Simulation summary

- tetragonal HfNb2CN2 [#107]: PBEsol lowest optical phonon at the zone centre (negative if imaginary) 127.5 cm⁻¹
- Ir2B3 [P63/mmc]: PET-OMat-S (machine-learned potential) lowest optical phonon at the zone centre (negative if imaginary) 69.13 cm⁻¹
- orthorhombic Nb11Os [#71], at 12 GPa: MACE-MPA-0 (machine-learned potential) lowest optical phonon at the zone centre (negative if imaginary) 121.9 cm⁻¹
- InAlGa2Se6 [Cm]: PBEsol lowest optical phonon at the zone centre (negative if imaginary) 46.92 cm⁻¹
- cubic PtAlGe [#216]: PBEsol lowest optical phonon at the zone centre (negative if imaginary) 169.5 cm⁻¹
- monoclinic Ga3BNSb3 [#8]: PBEsol lowest optical phonon at the zone centre (negative if imaginary) 35.62 cm⁻¹
- rhombohedral ScFeO3 [#167]: CHGNet 0.3.0 (machine-learned potential) lowest optical phonon at the zone centre (negative if imaginary) -257.0 cm⁻¹
- monoclinic Sn2PbGeSe2Te2 [#6], -1.6% biaxial strain in the (001) plane: rVV10 lowest optical phonon at the zone centre (negative if imaginary) 16.89 cm⁻¹
- trigonal RbCdBiF6 [#149], on the lattice of RbHgBiF6: r²SCAN lowest optical phonon at the zone centre (negative if imaginary) -46.90 cm⁻¹, mean electronic relative permittivity 2.196, long-wavelength refractive index (mean over directions) 1.482, birefringence (extraordinary less ordinary index) -0.114
- trigonal PdInNiSn2 [#156]: r²SCAN lowest optical phonon at the zone centre (negative if imaginary) 60.47 cm⁻¹
- trigonal Cd5SnS4Te2 [#156], on the lattice of Cd5ZnS4Te2: PET-OMat-S (machine-learned potential) lowest optical phonon at the zone centre (negative if imaginary) -29.53 cm⁻¹
- Ta2ZnAl [I4/mmm]: PBEsol lowest optical phonon at the zone centre (negative if imaginary) 100.7 cm⁻¹
- rhombohedral VGaF6 [#148]: PBEsol lowest optical phonon at the zone centre (negative if imaginary) 120.7 cm⁻¹
- cubic Ba2AuAs [#225]: MACE-MPA-0 (machine-learned potential) lowest optical phonon at the zone centre (negative if imaginary) 49.36 cm⁻¹
- cubic Zr3InC [#221]: PET-MAD-S 1.6 (machine-learned potential) lowest optical phonon at the zone centre (negative if imaginary) 128.8 cm⁻¹
- KMg4SbBi2 [P4/mmm], +0.8% uniaxial strain along [001]: WC lowest optical phonon at the zone centre (negative if imaginary) 42.92 cm⁻¹